## SrLaAgSe3 (Pnma)
r²SCAN+rVV10 results
remark: without LO-TO splitting
highest-frequency Γ mode without LO–TO splitting: 199 1/cm

## TaVC2 (R-3m)
r²SCAN results
vibrational free energy at 50 K: 74 meV/atom
vibrational free energy at 100 K: 73 meV/atom
vibrational free energy at 200 K: 64 meV/atom
vibrational free energy at 298 K: 49 meV/atom
vibrational free energy at 600 K: -31 meV/atom
vibrational free energy at 1000 K: -192 meV/atom

## NaNdS2 (R-3m), at 300 K
r²SCAN results
lattice thermal conductivity: 3.3 W/(m K)
isotopically pure κ$_{ph}$: 3.4 W/(m K)
polycrystalline lattice thermal conductivity (100 nm grain size): 2.4 W/(m K)
lattice thermal diffusivity (D$_{lat}$): 2.1 mm²/s
isochoric heat capacity Cv: 1.59 MJ/(m³ K)
C$_{v}$-weighted anharmonic phonon linewidth as % of frequency: 2.7

## alpha-GeTe (R3m)
r²SCAN and r²SCAN+rVV10 results
ε$_{∞}$: 37.4
ε$_{ion}$: 45.1
real part of the refractive index: 6.12
refractive index anisotropy (Δn): 0.811
optical reflectivity at photon energies below E$_{g}$: 0.517
electronic part of the polarisability (α$_{el}$): 12.0 Å³ per formula unit
measured: electronic permittivity = 35 (2e+20 carriers per cm³, p-type), refractive index = 6 (polycrystal, 298 K, zero-frequency limit, electronic part only)

## Zn$_{2}$CdMg$_{2}$S$_{5}$ (I$\bar{4}$m2), conduction electrons
r²SCAN with spin–orbit coupling results
peak relaxation-time-normalized power factor at 300 K: 1.9 ×10¹⁰ W/(m K² s)
peak relaxation-time-normalized power factor at 600 K: 5.3 ×10¹⁰ W/(m K² s)
peak relaxation-time-normalized power factor at 900 K: 8.9 ×10¹⁰ W/(m K² s)

## CrInSe$_{3}$ (Pnma)
r²SCAN+rVV10 results
c$_{v}$ at 298 K: 0.291 J/(g K)

## Ga$_{2}$Se$_{2}$S (I4$_{1}$md), at a temperature of 600 K
r²SCAN+rVV10 results
lattice thermal conductivity: 1.2 W/(m K)
isotopically pure κ$_{ph}$: 1.2 W/(m K)
polycrystalline lattice thermal conductivity (100 nm grain size): 0.94 W/(m K)
lattice thermal diffusivity (D$_{lat}$): 0.81 mm²/s
isochoric heat capacity Cv: 1.51 MJ/(m³ K)
C$_{v}$-weighted anharmonic phonon linewidth as % of frequency: 6.4

## B2 ErZn (Pm-3m)
r²SCAN results
phonon cutoff frequency: 147 1/cm
⟨ω$_{ph}$⟩: 101 1/cm
Θ$_{D}$ from the first moment of the phonon DOS: 193 K
largest gap in the phonon spectrum: 0 1/cm
zero-point energy (ZPE): 18.7 meV/atom
c$_{v}$ at 298 K: 0.210 J/(g K)